Simulation summary

formula; symmetry; system; functional; median free path of the heat carriers [nm]; v_median of heat-carrying phonons [km/s]; median relaxation time of heat-carrying phonons [ps]
MgRu₂O₆; P4₂/mnm; at 300 kelvin; r2SCAN; 79; 3.9; 18
Cu2FeInS4; I-42m; at 300 K; r2SCAN; 200; 2.3; 81
Bi₂InS₄Cl; C2/m; at 300 kelvin; r²SCAN+rVV10; 7.6; 1.7; 5.2
Mg₂SeBr₂; R3̄m; at 300 kelvin; r²SCAN+rVV10; 19; 2.2; 7.9
La₃CuSiSe₇; P6₃; at 300 kelvin; r²SCAN+rVV10; 37; 2.1; 18
ordered BeGe₀.₅Si₀.₅P₂; I4̄; at 300 kelvin; r2SCAN; 620; 4.1; 120
manganese dihydrogen pyrophosphate (MnH₂P₂O₇); C2/c; at 300 kelvin; r²SCAN+U; 18; 2.9; 5.3
D019 Fe3Ge; P63/mmc; at 300 K; r2SCAN; 5.8; 2.3; 2.5
r-boron monosulfide; -; at 600 kelvin; r²SCAN+rVV10; 100; 5.5; 16
AlMoO₃; P2₁/m; at 300 kelvin; r²SCAN+U; 110; 3.6; 30
BiGeSbO₆; P312; at 300 kelvin; r2SCAN; 19; 2.5; 9.2
AgAl3As2Te2; P-4m2; at 600 K; r²SCAN+rVV10; 6.2; 1.7; 3.6
PdPtTeO₆; P3̄1c; at 600 kelvin; r2SCAN; 34; 2.7; 12
MgFeCrO₄; P4₁22; at 300 kelvin; r²SCAN+U; 160; 4.4; 32
CrPSeS₃; C2/m; at 300 kelvin; r²SCAN+rVV10; 78; 2.7; 26
CaCoP₂O₇; P1̄; at 300 kelvin; r²SCAN+U; 4.2; 2.8; 1.5